Calculated properties

Within DFT-r2SCAN, a neutral Cu interstitial in BaRuSbO6 (P312) (27-atom cell) is found to have a largest displacement of a host atom of 0.205 Å. A neutral O interstitial defect (O_i) in AuGaTe2 (I-42d, tetragonal) (periodic cell with 32 atoms) was studied in DFT-r2SCAN, where its largest displacement of a host atom equals 0.619 Å. Within r2SCAN+rVV10, a neutral Bi interstitial in Ge3Bi2S6 (R3m) (33-atom cell) is found to have a largest displacement of a host atom of 0.785 Å. A neutral native Tl interstitial (Tl_i) in TlSbTeO6 (P312, trigonal) (periodic cell with 27 atoms) was studied in DFT-r2SCAN, where its largest displacement of a host atom equals 0.345 Å. A neutral native S interstitial (S_i) in ordered Cd0.75Zn0.25S (Pm, monoclinic) (periodic cell with 32 atoms) was studied in DFT-r2SCAN, where its largest displacement of a host atom equals 1.043 Å. A neutral Te interstitial in Sn2Ge3Te5 (Cm) (40-atom cell) was studied in DFT-r2SCAN, where its largest displacement of a host atom equals 1.070 Å. Within DFT-PBEsol, a neutral C interstitial in CeC3O6H3 (R3m) (26-atom cell) is found to have a largest displacement of a host atom of 1.492 Å. Within DFT-PBEsol, a neutral Cu interstitial defect (Cu_i) in CaInVF6 (P312, trigonal) (periodic cell with 27 atoms) is found to have a largest displacement of a host atom of 0.600 Å.